Formula & Space group & Case & Theory & Remark & Result \\
\hline
Ta$_2$NbOs$_3$Rh$_6$ & C2/m, No. 12 & - & LAK & doubtful: it includes the strain energy of another functional's geometry & enthalpy of mixing ΔH$_{mix}$ from the P4/mmm end members TaOsRh$_2$ and NbOsRh$_2$ 0.014 meV/atom \\
FeNiAs & P$\bar{6}$2m, No. 189 & - & SevenNet-0 (machine-learned potential) & not the ground state & average volume per atom 12.5 Å3/atom \\
Cs$_2$AuGaH$_6$ & Cm, No. 8 & - & GGA-PBEsol & - & calculated direct band gap 3.337 eV \\
Ir2ZnAl & Fm-3m & - & GGA-PBEsol & - & intrinsic resistivity at 300 K 2.8 μΩ·cm \\
TiNiCuZn & F$\bar{4}$3m, No. 216 & - & GGA-PBEsol & - & Debye characteristic temperature from elastic data 385.2 K \\
NaO$_2$Cl & C2/c, No. 15 & uniaxially strained by +1% along [001] & r²SCAN & - & static relative permittivity 4.5 \\
Rb4HCl2Br & P2/m & - & r²SCAN & - & static relative permittivity 6.8 \\
Li$_3$AgBr$_3$I & Cm, No. 8 & - & GGA-PBEsol & - & lowest zone-centre optic mode frequency (negative when imaginary) 36.54 cm-1; average ε$_∞$ 3.379; direction-averaged n(0) 1.838 \\
Mo$_2$RuCu & Fm$\bar{3}$m, No. 225 & - & GGA-PBEsol & - & lowest zone-centre optic mode frequency (negative when imaginary) -123.0 cm-1 \\
AgCu$_5$ & Cmmm, No. 65 & - & r²SCAN & - & average volume per atom 12.4 Å3/atom \\
TaMoRh$_6$ & P$\bar{6}$m2, No. 187 & - & SevenNet-0 (machine-learned potential) & - & G$_H$ 57.35 GPa; Hill Young's modulus E$_H$ 159.7 GPa; elastic stiffness constant C$_{11}$ 320.1 GPa; elastic stiffness constant C$_{12}$ 204.3 GPa; elastic stiffness constant C$_{13}$ 204.3 GPa; elastic stiffness constant C$_{33}$ 364.1 GPa \\
K$_3$MgCdBiO$_6$ & C2, No. 5 & - & HSEsol & - & electron effective mass 0.41 mₑ \\